Relaxed structures from a DFT study of the etch step (*O)3Si(OCH3) + H2O(g) → (*O)3Si(OH) + CH3OH(g) (H2O replacing OCH3) on α-cristobalite SiO2(101) with 4.9 OCH3 per nm²

They can include metastable forms, forms that only their symmetry keeps from distorting, and reference structures, such as a clean host or a free molecule. Many lattices were held, and may come from another functional. Learned potentials proposed many of the starting structures, and made any amorphous part.

A slab (8 C, 32 H, 64 O and 32 Si atoms), relaxed in r2SCAN+rVV10 with the first 40 atoms held:
136
Lattice="12.8567 0 0 -2.0524 12.6918 0 0 0 25" pbc="T T F"
H 7.08 2.814 6
H 3.353 5.987 6
H -0.375 9.16 6
H 8.755 12.333 6
H 1.73 0.184 6.474
H 10.859 3.357 6.474
H 7.132 6.53 6.474
H 3.405 9.703 6.474
O 5.86 1.102 7.332
O 2.133 4.275 7.332
O 11.262 7.448 7.332
O 7.535 10.621 7.332
Si 6.589 2.542 7.355
Si 2.862 5.715 7.355
Si -0.866 8.888 7.355
Si 8.264 12.061 7.355
Si 2.254 0.295 7.843
O 9.267 0.518 7.774
Si 11.383 3.467 7.843
O 5.539 3.691 7.774
Si 7.656 6.64 7.843
O 1.812 6.864 7.774
Si 3.929 9.813 7.843
O 10.941 10.037 7.774
O 0 2.816 7.898
O 9.129 5.989 7.898
O 5.402 9.162 7.898
O 1.675 12.335 7.898
Si 5.232 0.017 8.345
O 2.383 1.84 8.29
Si 1.505 3.19 8.345
O 11.512 5.013 8.29
Si 10.634 6.363 8.345
O 7.785 8.186 8.29
Si 6.907 9.536 8.345
O 4.058 11.358 8.29
O 7.806 2.577 8.414
O 4.078 5.75 8.414
O 0.351 8.923 8.414
O 9.481 12.096 8.414
Si 9.105 1.719 8.844
Si 5.377 4.891 8.845
Si 1.65 8.064 8.844
Si 10.779 11.238 8.844
O 10.408 2.676 8.868
O 6.68 5.848 8.867
O 2.953 9.021 8.867
O -0.774 12.194 8.867
O 5.258 0.654 9.831
O 1.531 3.827 9.831
O 10.66 7 9.831
O 6.934 10.173 9.831
O 8.909 1.116 10.327
O 5.18 4.288 10.328
O 1.454 7.46 10.327
O 10.583 10.633 10.327
Si 4.682 0.408 11.317
O 0.181 2.163 11.319
Si 0.957 3.581 11.319
O 9.31 5.335 11.316
Si 10.086 6.753 11.318
O 5.582 8.509 11.316
Si 6.359 9.926 11.318
O 1.852 11.682 11.317
O 3.664 1.592 11.719
O -0.063 4.763 11.721
O 9.066 7.935 11.72
O 5.34 11.109 11.719
Si 9.513 1.295 11.816
Si 5.786 4.467 11.816
Si 2.059 7.64 11.815
Si -1.669 10.812 11.815
O 10.978 0.625 11.926
O 7.25 3.796 11.923
O 3.524 6.97 11.927
O -0.204 10.141 11.925
O 9.662 2.857 12.202
O 5.936 6.03 12.199
O 2.209 9.203 12.199
O -1.519 12.375 12.2
Si 12.497 1.024 12.325
Si 8.768 4.198 12.323
Si 5.042 7.371 12.324
Si 1.314 10.543 12.324
O 5.892 0.445 12.387
O 2.168 3.619 12.388
O 11.297 6.791 12.388
O 7.568 9.962 12.389
O 8.512 0.554 12.844
Si 3.474 2.774 12.813
O 4.787 3.727 12.846
Si -0.253 5.947 12.813
O 1.059 6.9 12.845
Si 8.876 9.118 12.812
O 10.188 10.072 12.844
Si 5.147 12.294 12.811
O -0.246 1.606 13.833
O 8.879 4.786 13.83
O 5.158 7.959 13.83
O 1.426 11.127 13.831
O 3.199 2.219 14.306
O -0.526 5.397 14.308
O 8.603 8.565 14.306
O 4.87 11.744 14.305
H 4.387 0.557 14.719
H 0.658 3.732 14.713
H 9.793 6.903 14.715
H 6.057 10.081 14.711
H 0.994 0.279 14.848
H 6.395 6.632 14.849
H 10.099 3.454 14.861
H 2.659 9.796 14.851
C 0.035 0.792 14.969
C 9.142 3.974 14.971
C 5.439 7.15 14.969
C 1.702 10.313 14.968
H 12.1 0.052 15.129
C 4.197 1.567 15.091
H 5.135 2.133 15.083
H 8.344 3.239 15.124
C 0.474 4.741 15.089
H 1.414 5.305 15.079
H 4.644 6.413 15.134
C 9.603 7.912 15.09
H 10.54 8.479 15.082
H 0.907 9.575 15.127
C 5.87 11.09 15.088
H 6.808 11.655 15.079
H 0.09 1.449 15.839
H 9.191 4.632 15.84
H 5.498 7.81 15.836
H 1.756 10.97 15.838
H 3.825 1.513 16.116
H 0.105 4.685 16.115
H 9.231 7.856 16.115
H 5.5 11.031 16.114

A slab (8 C, 34 H, 65 O and 32 Si atoms), relaxed in r2SCAN+rVV10 with the first 40 atoms held:
139
Lattice="12.8567 0 0 -2.0524 12.6918 0 0 0 25" pbc="T T F"
H 7.08 2.814 6
H 3.353 5.987 6
H -0.375 9.16 6
H 8.755 12.333 6
H 1.73 0.184 6.474
H 10.859 3.357 6.474
H 7.132 6.53 6.474
H 3.405 9.703 6.474
O 5.86 1.102 7.332
O 2.133 4.275 7.332
O 11.262 7.448 7.332
O 7.535 10.621 7.332
Si 6.589 2.542 7.355
Si 2.862 5.715 7.355
Si -0.866 8.888 7.355
Si 8.264 12.061 7.355
Si 2.254 0.295 7.843
O 9.267 0.518 7.774
Si 11.383 3.467 7.843
O 5.539 3.691 7.774
Si 7.656 6.64 7.843
O 1.812 6.864 7.774
Si 3.929 9.813 7.843
O 10.941 10.037 7.774
O 0 2.816 7.898
O 9.129 5.989 7.898
O 5.402 9.162 7.898
O 1.675 12.335 7.898
Si 5.232 0.017 8.345
O 2.383 1.84 8.29
Si 1.505 3.19 8.345
O 11.512 5.013 8.29
Si 10.634 6.363 8.345
O 7.785 8.186 8.29
Si 6.907 9.536 8.345
O 4.058 11.358 8.29
O 7.806 2.577 8.414
O 4.078 5.75 8.414
O 0.351 8.923 8.414
O 9.481 12.096 8.414
Si 9.101 1.719 8.841
Si 5.377 4.892 8.839
Si 1.65 8.064 8.845
Si 10.781 11.238 8.847
O 10.409 2.67 8.869
O 6.681 5.847 8.868
O 2.953 9.021 8.867
O -0.775 12.196 8.867
O 5.257 0.655 9.832
O 1.542 3.807 9.845
O 10.665 6.999 9.829
O 6.944 10.175 9.831
O 8.868 1.119 10.319
O 5.171 4.278 10.313
O 1.46 7.448 10.324
O 10.601 10.641 10.336
Si 4.705 0.371 11.321
O 0.258 2.106 11.343
Si 1.006 3.54 11.345
O 9.408 5.272 11.326
Si 10.127 6.718 11.324
O 5.624 8.462 11.285
Si 6.385 9.886 11.316
O 1.896 11.636 11.295
O 9.075 7.864 11.749
O 5.343 11.04 11.746
O 10.979 0.579 11.804
Si 9.512 1.258 11.791
O 3.669 1.528 11.765
O 7.29 3.762 11.826
Si 5.827 4.441 11.78
O -0.026 4.7 11.779
Si 2.093 7.603 11.805
Si -1.653 10.786 11.831
O 3.562 6.937 11.882
O -0.176 10.142 11.932
O 9.67 2.802 12.238
O 5.983 5.998 12.178
O 2.235 9.164 12.199
Si 12.463 0.99 12.301
Si 8.786 4.157 12.311
Si 5.078 7.331 12.298
Si 1.353 10.511 12.321
O -1.542 12.34 12.272
O 5.929 0.413 12.376
O 2.218 3.563 12.419
O 11.361 6.789 12.363
O 7.598 9.92 12.383
O 8.556 0.477 12.832
Si 3.552 2.743 12.831
O 4.846 3.702 12.822
Si -0.216 5.924 12.828
O 1.117 6.846 12.843
Si 8.894 9.065 12.823
O 10.215 10.004 12.839
Si 5.171 12.249 12.807
O 12.418 1.609 13.8
O 8.805 4.773 13.805
O 5.183 7.919 13.804
O 1.495 11.114 13.815
H 2.211 0.59 14.205
O -0.53 5.428 14.332
O 8.616 8.539 14.324
O 4.884 11.731 14.316
O 3.504 2.231 14.367
H 10.765 0.714 14.702
H 0.426 3.635 14.745
H 9.749 6.839 14.739
H 6.049 10.046 14.702
H 6.408 6.558 14.797
H 2.771 9.762 14.756
C 11.831 0.895 14.883
C 2.575 1.311 14.941
H 7.659 3.386 14.894
C 5.475 7.11 14.944
C 8.581 3.973 14.97
C 1.893 10.38 14.969
H 10.281 12.625 15.041
H 9.425 3.294 15.128
C 0.384 4.664 15.112
H 1.39 5.097 15.085
H 4.661 6.405 15.143
C 9.608 7.861 15.1
H 10.565 8.391 15.063
C 5.865 11.045 15.104
H 6.805 11.606 15.127
H 6.211 0.653 15.236
H 5.243 1.836 15.181
H 1.076 9.742 15.322
H 1.731 1.859 15.366
H 3.097 0.771 15.733
O 6.013 1.499 15.663
H 2.15 11.102 15.746
H 11.935 1.505 15.783
H 8.506 4.649 15.823
H 5.588 7.778 15.8
H 0.024 4.667 16.143
H 9.256 7.836 16.133
H 5.471 10.967 16.119

A slab (8 C, 34 H, 65 O and 32 Si atoms), relaxed in r2SCAN+rVV10 with the first 40 atoms held:
139
Lattice="12.8567 0 0 -2.0524 12.6918 0 0 0 25" pbc="T T F"
H 7.08 2.814 6
H 3.353 5.987 6
H -0.375 9.16 6
H 8.755 12.333 6
H 1.73 0.184 6.474
H 10.859 3.357 6.474
H 7.132 6.53 6.474
H 3.405 9.703 6.474
O 5.86 1.102 7.332
O 2.133 4.275 7.332
O 11.262 7.448 7.332
O 7.535 10.621 7.332
Si 6.589 2.542 7.355
Si 2.862 5.715 7.355
Si -0.866 8.888 7.355
Si 8.264 12.061 7.355
Si 2.254 0.295 7.843
O 9.267 0.518 7.774
Si 11.383 3.467 7.843
O 5.539 3.691 7.774
Si 7.656 6.64 7.843
O 1.812 6.864 7.774
Si 3.929 9.813 7.843
O 10.941 10.037 7.774
O 0 2.816 7.898
O 9.129 5.989 7.898
O 5.402 9.162 7.898
O 1.675 12.335 7.898
Si 5.232 0.017 8.345
O 2.383 1.84 8.29
Si 1.505 3.19 8.345
O 11.512 5.013 8.29
Si 10.634 6.363 8.345
O 7.785 8.186 8.29
Si 6.907 9.536 8.345
O 4.058 11.358 8.29
O 7.806 2.577 8.414
O 4.078 5.75 8.414
O 0.351 8.923 8.414
O 9.481 12.096 8.414
Si 9.1 1.718 8.845
Si 5.378 4.893 8.842
Si 1.649 8.063 8.843
Si 10.782 11.239 8.849
O 10.41 2.668 8.87
O 6.682 5.847 8.866
O 2.95 9.022 8.868
O -0.772 12.195 8.868
O 5.233 0.666 9.826
O 1.542 3.818 9.838
O 10.679 6.997 9.829
O 6.945 10.175 9.828
O 8.865 1.124 10.33
O 5.179 4.291 10.323
O 1.446 7.443 10.318
O 10.609 10.656 10.346
Si 4.697 0.409 11.324
O 0.245 2.105 11.304
Si 0.984 3.546 11.328
O 9.35 5.286 11.281
Si 10.098 6.72 11.308
O 5.57 8.487 11.261
Si 6.358 9.896 11.307
O 1.918 11.655 11.348
O -0.062 4.702 11.744
O 9.064 7.892 11.694
O 5.335 11.084 11.699
O 10.959 0.605 11.848
Si 9.489 1.272 11.812
O 3.653 1.553 11.772
Si 5.795 4.479 11.806
Si 2.063 7.601 11.803
O 7.256 3.796 11.898
O 3.532 6.946 11.901
Si -1.684 10.809 11.854
O -0.201 10.178 11.998
O 9.636 2.82 12.247
O 5.954 6.038 12.192
O 2.195 9.165 12.19
Si 12.452 1.027 12.306
Si 8.771 4.188 12.312
Si 5.045 7.371 12.309
Si 1.342 10.524 12.336
O -1.574 12.361 12.305
O 5.94 0.466 12.351
O 2.18 3.577 12.415
O 11.305 6.755 12.383
O 7.561 9.911 12.384
Si 3.516 2.765 12.848
O 4.795 3.745 12.831
Si -0.25 5.907 12.815
O 1.068 6.852 12.831
Si 8.865 9.057 12.806
O 10.176 10.018 12.845
Si 5.156 12.264 12.789
O 8.54 0.486 12.864
O 12.449 1.707 13.779
O 8.875 4.83 13.793
O 5.146 8.008 13.785
O 1.543 11.086 13.856
H 2.181 0.598 14.184
O -0.525 5.384 14.32
O 8.593 8.472 14.278
O 4.879 11.677 14.286
O 3.444 2.256 14.375
H 3.964 11.396 14.421
H 10.728 1.001 14.72
H 6.286 6.548 14.747
H 0.647 3.735 14.791
H 9.872 6.924 14.818
C 11.807 1.087 14.888
C 2.582 1.281 14.939
H 1.129 9.323 14.906
H 8.026 11.235 14.872
H 8.347 3.224 15.026
H 10.078 3.679 15.028
C 9.053 4.061 14.979
C 5.559 7.332 14.977
C 0.939 10.401 14.956
H -0.143 10.572 14.967
H 12.214 0.085 15.074
C 0.476 4.762 15.125
H 1.42 5.315 15.083
C 9.567 7.919 15.154
H 10.453 8.563 15.212
H 1.751 1.773 15.452
H 4.688 6.887 15.47
H 5.96 10.695 15.533
H 6.023 8.073 15.627
H 3.159 0.7 15.663
H 11.98 1.709 15.769
H 8.875 4.72 15.831
H 1.371 10.795 15.878
C 7.787 11.136 15.94
H 9.113 7.85 16.145
H 0.113 4.755 16.155
O 6.626 10.36 16.152
H 8.624 10.631 16.43
H 7.69 12.145 16.37

A slab (8 C, 34 H, 65 O and 32 Si atoms), relaxed in r2SCAN+rVV10 with the first 40 atoms held:
139
Lattice="12.8567 0 0 -2.0524 12.6918 0 0 0 25" pbc="T T F"
H 7.08 2.814 6
H 3.353 5.987 6
H -0.375 9.16 6
H 8.755 12.333 6
H 1.73 0.184 6.474
H 10.859 3.357 6.474
H 7.132 6.53 6.474
H 3.405 9.703 6.474
O 5.86 1.102 7.332
O 2.133 4.275 7.332
O 11.262 7.448 7.332
O 7.535 10.621 7.332
Si 6.589 2.542 7.355
Si 2.862 5.715 7.355
Si -0.866 8.888 7.355
Si 8.264 12.061 7.355
Si 2.254 0.295 7.843
O 9.267 0.518 7.774
Si 11.383 3.467 7.843
O 5.539 3.691 7.774
Si 7.656 6.64 7.843
O 1.812 6.864 7.774
Si 3.929 9.813 7.843
O 10.941 10.037 7.774
O 0 2.816 7.898
O 9.129 5.989 7.898
O 5.402 9.162 7.898
O 1.675 12.335 7.898
Si 5.232 0.017 8.345
O 2.383 1.84 8.29
Si 1.505 3.19 8.345
O 11.512 5.013 8.29
Si 10.634 6.363 8.345
O 7.785 8.186 8.29
Si 6.907 9.536 8.345
O 4.058 11.358 8.29
O 7.806 2.577 8.414
O 4.078 5.75 8.414
O 0.351 8.923 8.414
O 9.481 12.096 8.414
Si 9.102 1.719 8.841
Si 5.377 4.892 8.84
Si 1.65 8.064 8.845
Si 10.781 11.238 8.848
O 10.409 2.671 8.869
O 6.681 5.848 8.868
O 2.953 9.021 8.867
O -0.774 12.195 8.867
O 5.259 0.655 9.832
O 1.547 3.81 9.843
O 10.661 6.995 9.832
O 6.941 10.173 9.83
O 8.874 1.117 10.319
O 5.173 4.279 10.315
O 1.457 7.45 10.325
O 10.598 10.643 10.338
Si 4.705 0.361 11.32
O 0.255 2.096 11.314
Si 1.002 3.53 11.338
O 9.391 5.272 11.328
Si 10.122 6.712 11.327
O 5.63 8.456 11.292
Si 6.384 9.884 11.316
O 1.903 11.622 11.282
O 5.339 11.036 11.743
O 10.979 0.58 11.821
Si 9.511 1.257 11.795
O 3.663 1.512 11.765
O 7.282 3.757 11.839
Si 5.82 4.436 11.785
O -0.033 4.687 11.773
Si 2.088 7.599 11.806
O 9.075 7.862 11.754
Si -1.655 10.786 11.833
O 3.559 6.936 11.88
O -0.178 10.142 11.929
O 9.666 2.801 12.239
O 5.974 5.992 12.191
O 2.227 9.157 12.212
Si 12.469 0.994 12.295
Si 8.78 4.154 12.317
Si 5.074 7.328 12.302
Si 1.351 10.51 12.318
O -1.544 12.339 12.277
O 5.925 0.404 12.38
O 2.207 3.544 12.421
O 11.355 6.771 12.367
O 7.601 9.926 12.377
O 8.552 0.474 12.831
Si 3.543 2.727 12.831
O 4.834 3.692 12.819
Si -0.219 5.908 12.826
O 1.113 6.833 12.839
Si 8.891 9.067 12.824
O 10.217 10.001 12.842
Si 5.17 12.242 12.807
O 12.455 1.643 13.782
O 8.809 4.765 13.813
O 5.166 7.92 13.807
O 1.493 11.134 13.803
H 2.189 0.591 14.228
O -0.524 5.409 14.331
O 8.596 8.544 14.322
O 4.892 11.716 14.316
O 3.502 2.218 14.368
H 9.709 6.829 14.731
H 6.033 10.014 14.695
H 10.862 0.714 14.754
H 0.533 3.679 14.77
H 2.682 9.715 14.761
C 11.924 0.942 14.901
H 7.725 3.345 14.924
H 6.435 6.647 14.855
C 2.576 1.306 14.958
C 8.636 3.95 14.979
C 5.453 7.117 14.953
C 1.875 10.422 14.976
H 12.47 0.006 15.075
H 9.501 3.291 15.107
C 0.422 4.705 15.131
H 1.4 5.199 15.117
H 4.691 6.342 15.093
C 9.567 7.846 15.107
H 10.528 8.371 15.099
C 5.88 11.021 15.089
H 6.831 11.563 15.08
H 6.221 0.631 15.238
H 5.249 1.812 15.171
H 1.748 1.863 15.401
H 1.017 9.882 15.393
H 3.108 0.759 15.739
O 6.014 1.476 15.662
H 2.233 11.151 15.705
H 12.027 1.583 15.779
H 8.57 4.62 15.839
H 5.455 7.776 15.824
H 9.193 7.806 16.132
H 5.51 10.966 16.114
H 0.046 4.69 16.155

A slab (8 C, 34 H, 65 O and 32 Si atoms), relaxed in r2SCAN+rVV10 with the first 40 atoms held:
139
Lattice="12.8567 0 0 -2.0524 12.6918 0 0 0 25" pbc="T T F"
H 7.08 2.814 6
H 3.353 5.987 6
H -0.375 9.16 6
H 8.755 12.333 6
H 1.73 0.184 6.474
H 10.859 3.357 6.474
H 7.132 6.53 6.474
H 3.405 9.703 6.474
O 5.86 1.102 7.332
O 2.133 4.275 7.332
O 11.262 7.448 7.332
O 7.535 10.621 7.332
Si 6.589 2.542 7.355
Si 2.862 5.715 7.355
Si -0.866 8.888 7.355
Si 8.264 12.061 7.355
Si 2.254 0.295 7.843
O 9.267 0.518 7.774
Si 11.383 3.467 7.843
O 5.539 3.691 7.774
Si 7.656 6.64 7.843
O 1.812 6.864 7.774
Si 3.929 9.813 7.843
O 10.941 10.037 7.774
O 0 2.816 7.898
O 9.129 5.989 7.898
O 5.402 9.162 7.898
O 1.675 12.335 7.898
Si 5.232 0.017 8.345
O 2.383 1.84 8.29
Si 1.505 3.19 8.345
O 11.512 5.013 8.29
Si 10.634 6.363 8.345
O 7.785 8.186 8.29
Si 6.907 9.536 8.345
O 4.058 11.358 8.29
O 7.806 2.577 8.414
O 4.078 5.75 8.414
O 0.351 8.923 8.414
O 9.481 12.096 8.414
Si 9.103 1.72 8.84
Si 5.378 4.892 8.839
Si 1.65 8.063 8.847
Si 10.776 11.238 8.841
O 10.41 2.671 8.868
O 6.68 5.849 8.866
O 2.951 9.023 8.868
O -0.773 12.19 8.87
O 5.266 0.633 9.842
O 1.554 3.802 9.846
O 10.678 7.01 9.824
O 6.925 10.175 9.835
O 8.887 1.113 10.316
O 5.188 4.267 10.311
O 1.467 7.452 10.33
O 10.546 10.636 10.319
Si 4.756 0.347 11.347
O 0.309 2.059 11.325
Si 1.034 3.504 11.347
O 9.412 5.26 11.273
Si 10.141 6.699 11.314
O 5.647 8.455 11.307
Si 6.406 9.879 11.337
O 1.973 11.598 11.36
O 11.016 0.571 11.786
Si 9.555 1.263 11.778
O 3.702 1.489 11.788
O 7.318 3.749 11.825
Si 5.854 4.426 11.775
O -0.018 4.641 11.794
Si 2.1 7.58 11.813
O 9.09 7.835 11.761
O -0.18 10.089 11.776
Si -1.655 10.748 11.788
O 5.366 11.019 11.818
O 3.578 6.938 11.875
O 9.722 2.81 12.205
O 6.003 5.983 12.168
Si 12.505 0.953 12.288
Si 8.82 4.152 12.287
Si 5.097 7.313 12.307
O 2.206 9.133 12.258
Si 1.305 10.474 12.294
O -1.515 12.292 12.259
O 5.984 0.402 12.394
O 2.247 3.529 12.421
O 11.377 6.742 12.353
O 7.645 9.913 12.371
O 8.602 0.508 12.832
Si 3.585 2.718 12.838
O 4.873 3.683 12.814
Si -0.207 5.875 12.828
O 1.133 6.789 12.836
Si 8.92 9.042 12.829
O 10.263 9.957 12.835
Si 5.242 12.259 12.852
O 12.485 1.567 13.79
O 8.878 4.787 13.77
O 5.19 7.871 13.821
O 1.243 11.058 13.808
H 2.236 0.601 14.23
H 3.959 10.094 14.191
O -0.522 5.399 14.338
O 8.645 8.525 14.331
O 3.558 2.219 14.379
O 5.125 11.822 14.405
H 10.961 0.499 14.741
H 9.773 6.814 14.714
H -0.419 10.136 14.666
H 0.466 3.633 14.797
H 6.577 6.643 14.772
C 12.003 0.802 14.894
C 5.592 7.086 14.944
H 1.138 9.311 14.947
C 0.651 10.289 14.852
C 4.253 10.828 14.946
C 2.635 1.303 14.967
H 9.707 3.346 15.021
H 7.918 3.403 15.025
C 8.832 4.003 14.969
H 10.563 12.597 15.044
H 5.411 1.898 15.108
C 0.402 4.669 15.141
H 1.4 5.122 15.113
H 4.866 6.291 15.146
C 9.622 7.824 15.103
H 10.58 8.356 15.099
H 6.565 0.893 15.262
H 1.814 1.856 15.429
H 3.362 11.309 15.355
O 6.224 1.729 15.607
H 3.173 0.741 15.734
H 4.793 10.311 15.741
H 12.062 1.429 15.786
H 8.86 4.697 15.811
H 5.647 7.751 15.806
H 0.772 10.838 15.788
H 9.252 7.769 16.128
H 0.033 4.688 16.169

A slab (8 C, 34 H, 65 O and 32 Si atoms), relaxed in r2SCAN+rVV10 with the first 40 atoms held:
139
Lattice="12.8567 0 0 -2.0524 12.6918 0 0 0 25" pbc="T T F"
H 7.08 2.814 6
H 3.353 5.987 6
H -0.375 9.16 6
H 8.755 12.333 6
H 1.73 0.184 6.474
H 10.859 3.357 6.474
H 7.132 6.53 6.474
H 3.405 9.703 6.474
O 5.86 1.102 7.332
O 2.133 4.275 7.332
O 11.262 7.448 7.332
O 7.535 10.621 7.332
Si 6.589 2.542 7.355
Si 2.862 5.715 7.355
Si -0.866 8.888 7.355
Si 8.264 12.061 7.355
Si 2.254 0.295 7.843
O 9.267 0.518 7.774
Si 11.383 3.467 7.843
O 5.539 3.691 7.774
Si 7.656 6.64 7.843
O 1.812 6.864 7.774
Si 3.929 9.813 7.843
O 10.941 10.037 7.774
O 0 2.816 7.898
O 9.129 5.989 7.898
O 5.402 9.162 7.898
O 1.675 12.335 7.898
Si 5.232 0.017 8.345
O 2.383 1.84 8.29
Si 1.505 3.19 8.345
O 11.512 5.013 8.29
Si 10.634 6.363 8.345
O 7.785 8.186 8.29
Si 6.907 9.536 8.345
O 4.058 11.358 8.29
O 7.806 2.577 8.414
O 4.078 5.75 8.414
O 0.351 8.923 8.414
O 9.481 12.096 8.414
Si 9.105 1.719 8.844
Si 5.375 4.892 8.843
Si 1.649 8.064 8.847
Si 10.778 11.237 8.844
O 10.408 2.675 8.868
O 6.681 5.845 8.868
O 2.953 9.02 8.867
O -0.774 12.192 8.868
O 5.267 0.64 9.84
O 1.535 3.83 9.83
O 10.664 7.002 9.829
O 6.957 10.174 9.829
O 8.909 1.114 10.327
O 5.161 4.288 10.323
O 1.453 7.46 10.331
O 10.565 10.636 10.325
Si 4.72 0.351 11.332
O 0.267 2.111 11.315
Si 1.002 3.55 11.327
O 9.378 5.29 11.316
Si 10.118 6.727 11.322
O 5.645 8.459 11.283
Si 6.397 9.89 11.313
O 1.928 11.61 11.314
O 9.078 7.88 11.749
O 5.358 11.053 11.723
Si 9.534 1.271 11.809
O 3.672 1.504 11.757
O 7.268 3.77 11.844
Si 5.8 4.44 11.798
O -0.045 4.693 11.771
Si 2.075 7.61 11.816
Si -1.66 10.78 11.806
O 11.007 0.614 11.885
O 3.55 6.955 11.886
O -0.194 10.108 11.858
O 9.661 2.824 12.234
O 5.945 5.993 12.22
O -1.515 12.332 12.234
Si 12.522 0.999 12.313
Si 8.77 4.172 12.302
Si 5.067 7.348 12.297
O 2.198 9.159 12.251
Si 1.31 10.509 12.317
O 5.931 0.396 12.403
O 2.238 3.599 12.37
O 11.346 6.775 12.37
O 7.601 9.93 12.389
O 8.559 0.494 12.835
Si 3.522 2.716 12.809
O 4.828 3.675 12.838
Si -0.229 5.91 12.826
O 1.108 6.826 12.845
Si 8.899 9.077 12.829
O 10.22 10.018 12.841
Si 5.191 12.242 12.809
O -0.254 1.624 13.807
O 8.8 4.784 13.801
O 5.172 7.983 13.784
O 1.348 11.143 13.803
O 3.314 2.102 14.294
O -0.535 5.408 14.331
O 8.632 8.548 14.33
O 4.948 11.679 14.309
H 0.637 3.729 14.702
H 9.754 6.835 14.72
H 6.118 10.012 14.734
H 7.53 3.527 14.883
C 8.526 3.982 14.946
H 5.879 6.408 14.946
H 0.291 0.026 15.025
H 11.406 0.423 15.021
C 12.419 0.841 14.981
H 9.275 3.189 15.05
C 5.126 7.203 14.971
H 10.592 8.375 15.038
H 1.405 9.407 14.963
H -0.147 10.288 14.974
C 0.944 10.402 14.955
H 6.909 11.585 15.019
H 4.318 0.515 15.138
C 0.424 4.716 15.124
H 4.133 6.758 15.107
C 9.628 7.856 15.088
C 5.965 11.034 15.085
H 3.49 3.978 15.221
H 1.355 5.289 15.197
H 3.551 12.428 15.335
C 3.405 2.915 15.469
O 4.927 0.224 15.832
H 12.564 1.495 15.844
H 8.566 4.628 15.824
H 5.334 7.864 15.814
H 1.275 10.961 15.83
H 4.279 2.602 16.043
H 2.505 2.76 16.069
H 0.004 4.595 16.125
H 9.293 7.831 16.126
H 5.627 11.026 16.122

A slab (8 C, 34 H, 65 O and 32 Si atoms), relaxed in r2SCAN+rVV10 with the first 40 atoms held:
139
Lattice="12.8567 0 0 -2.0524 12.6918 0 0 0 25" pbc="T T F"
H 7.08 2.814 6
H 3.353 5.987 6
H -0.375 9.16 6
H 8.755 12.333 6
H 1.73 0.184 6.474
H 10.859 3.357 6.474
H 7.132 6.53 6.474
H 3.405 9.703 6.474
O 5.86 1.102 7.332
O 2.133 4.275 7.332
O 11.262 7.448 7.332
O 7.535 10.621 7.332
Si 6.589 2.542 7.355
Si 2.862 5.715 7.355
Si -0.866 8.888 7.355
Si 8.264 12.061 7.355
Si 2.254 0.295 7.843
O 9.267 0.518 7.774
Si 11.383 3.467 7.843
O 5.539 3.691 7.774
Si 7.656 6.64 7.843
O 1.812 6.864 7.774
Si 3.929 9.813 7.843
O 10.941 10.037 7.774
O 0 2.816 7.898
O 9.129 5.989 7.898
O 5.402 9.162 7.898
O 1.675 12.335 7.898
Si 5.232 0.017 8.345
O 2.383 1.84 8.29
Si 1.505 3.19 8.345
O 11.512 5.013 8.29
Si 10.634 6.363 8.345
O 7.785 8.186 8.29
Si 6.907 9.536 8.345
O 4.058 11.358 8.29
O 7.806 2.577 8.414
O 4.078 5.75 8.414
O 0.351 8.923 8.414
O 9.481 12.096 8.414
Si 9.101 1.72 8.841
Si 5.377 4.892 8.84
Si 1.65 8.064 8.845
Si 10.781 11.238 8.849
O 10.409 2.671 8.869
O 6.681 5.847 8.868
O 2.953 9.02 8.867
O -0.774 12.195 8.867
O 5.258 0.653 9.833
O 1.548 3.811 9.842
O 10.665 6.997 9.831
O 6.938 10.173 9.83
O 8.87 1.118 10.319
O 5.169 4.28 10.315
O 1.453 7.449 10.323
O 10.602 10.648 10.342
Si 4.7 0.361 11.319
O 0.257 2.091 11.307
Si 1 3.528 11.336
O 9.389 5.269 11.313
Si 10.12 6.71 11.323
O 5.619 8.456 11.287
Si 6.376 9.882 11.314
O 1.893 11.624 11.283
O 9.072 7.859 11.748
O 5.334 11.035 11.743
O 10.973 0.584 11.823
Si 9.505 1.259 11.795
O 3.661 1.515 11.763
O 7.276 3.758 11.838
Si 5.815 4.438 11.786
O -0.035 4.685 11.769
Si 2.083 7.598 11.805
Si -1.661 10.789 11.841
O 3.553 6.934 11.88
O -0.183 10.149 11.949
O 9.66 2.803 12.24
O 5.971 5.994 12.19
O 2.223 9.157 12.207
Si 12.462 1.001 12.296
Si 8.776 4.158 12.309
Si 5.067 7.328 12.302
Si 1.351 10.512 12.323
O -1.555 12.343 12.291
O 5.919 0.403 12.381
O 2.204 3.544 12.42
O 11.349 6.763 12.369
O 7.592 9.92 12.376
O 8.546 0.476 12.83
Si 3.54 2.728 12.831
O 4.829 3.695 12.821
Si -0.222 5.904 12.825
O 1.106 6.834 12.837
Si 8.883 9.061 12.82
O 10.206 9.998 12.842
Si 5.165 12.243 12.807
O 12.445 1.674 13.772
O 8.806 4.783 13.799
O 5.16 7.92 13.807
O 1.514 11.132 13.807
H 2.196 0.58 14.211
O -0.522 5.399 14.329
O 8.581 8.53 14.314
O 4.889 11.718 14.317
O 3.497 2.215 14.367
H 10.799 0.817 14.722
H 0.607 3.708 14.748
H 9.689 6.808 14.709
H 2.708 9.702 14.741
H 6.061 10.035 14.688
H 6.49 6.676 14.814
C 11.858 1.035 14.899
C 2.567 1.299 14.946
H 7.656 3.401 14.889
C 5.507 7.136 14.948
C 8.576 3.99 14.968
C 1.928 10.432 14.977
H 12.38 0.101 15.138
H 9.421 3.315 15.137
C 0.439 4.719 15.131
H 4.761 6.355 15.131
C 9.545 7.82 15.096
H 10.507 8.344 15.101
C 5.879 11.032 15.094
H 6.817 11.596 15.11
H 6.215 0.628 15.242
H 5.243 1.809 15.183
H 1.392 5.259 15.153
H 1.727 1.851 15.374
H 1.076 9.922 15.439
H 3.09 0.757 15.736
O 6.006 1.469 15.674
H 11.938 1.716 15.75
H 2.335 11.166 15.675
H 8.491 4.673 15.816
H 5.541 7.806 15.809
H 0.041 4.659 16.146
H 9.165 7.768 16.118
H 5.495 10.952 16.112
